DFT results

According to MACE-MPA-0 (machine-learned potential), BaPbZr<sub>2</sub>S<sub>6</sub> [P4/mmm] has a lowest Γ-point phonon frequency excluding acoustic modes (imaginary reported as negative) of -92.55 cm-1. At the MACE-MPA-0 (machine-learned potential) level, InSn [P6<sub>3</sub>/mmc] (-1% isotropic strain within the (11-20) plane) shows a lowest Γ-point phonon frequency excluding acoustic modes (imaginary reported as negative) of 63.27 cm-1. According to PBE, Al<sub>4</sub>P<sub>3</sub>Bi [Amm2] has a lowest Γ-point phonon frequency excluding acoustic modes (imaginary reported as negative) of 39.46 cm-1. At the PW91 level, 4H-germanium [P6<sub>3</sub>/mmc] (+1% isotropic strain within the (0001) plane) shows a lowest Γ-point phonon frequency excluding acoustic modes (imaginary reported as negative) of 46.37 cm-1. At the PBEsol level, GaBNAs [R3m] shows a lowest Γ-point phonon frequency excluding acoustic modes (imaginary reported as negative) of 124.6 cm-1. At the GFN1-xTB (tight binding) level, hcp Ru [P63/mmc] (+0.75% biaxial strain in the (0001) plane) shows a lowest Γ-point phonon frequency excluding acoustic modes (imaginary reported as negative) of 155.9 cm-1. According to PET-OMAD-S (machine-learned potential), lithium zinc antimonide [P4/nmm] has a lowest Γ-point phonon frequency excluding acoustic modes (imaginary reported as negative) of -54.36 cm-1. According to LDA, ZrTiS<sub>4</sub> [P-3m1] (-1.2% isotropic strain within the (0001) plane) has a lowest Γ-point phonon frequency excluding acoustic modes (imaginary reported as negative) of 43.45 cm-1.